DFT results

Q: What does rev-vdW-DF2 give for the reaction Ru(C2H5)Cp(CO)2* → Ru(C2H5)Cp(CO)* + CO* on Ru(0001) precovered with 7.5 CO per nm² (lateral cell area: 1.59 nm²)?
A: The breaking Ru-C bond distance at the TS is 2.61 Å, the magnitude of the TS imaginary frequency with the slab atoms held fixed is 74 cm-1, the net Bader charge of the adsorbate at the transition state is -0.40 e and the ZPE difference between transition state and initial state is -0.02 eV.